Simulation summary

underdense amorphous InGaZnO$_4$ of density 5.53 g/cm³, In atom (neighbours O at 2.08, 2.09, 2.17, 2.18 and 2.23 Å; nearest metal Ga at 2.96 Å; 4.73 Å from the defect) at an O vacancy with one H 3.2 Å away (charge 0; as H on metal; the missing O was bonded to 3 In and 1 Ga; the metals nearest to the vacant site are In at 1.9 Å, Zn at 2.1 Å, In at 2.3 Å, Ga at 3.0 Å and Ga at 3.5 Å)
functional: DFT-r2SCAN
remark: a learned potential made the glass; this form is never the stable one in HSE06
net s spin on the atom (in its PAW sphere): 0.004 electrons
net p spin on the atom (in its PAW sphere): 0.001 electrons
net d spin on the atom (in its PAW sphere): 0.001 electrons